D022 Ni3W
functional: mBEEF
remark: doubtful: it includes the strain energy of another functional's geometry
ΔEf: -0.05 eV/atom